## NdRhGe (Pnma)
r2SCAN meta-GGA results
shear modulus: 37.7 GPa
elastic modulus (E): 101 GPa
Poisson's ratio: 0.34
volumetric mass density: 8.91 g cm⁻³
bulk modulus of elasticity: 98.6 GPa
Ranganathan–Ostoja-Starzewski anisotropy index: 3.4

## RbAg2ZnF5 (Immm)
HSE06 hybrid DFT results
theoretical band gap Eg: 3.47 eV

## K2CrHf2S6 (C2/m)
r2SCAN meta-GGA results
ΔE to next VB (same spin): 1.12 eV

## La4Fe (Fdd2)
r2SCAN meta-GGA results
⟨q_Bader⟩(La): 0.40 e
⟨q_Bader⟩(Fe): -1.58 e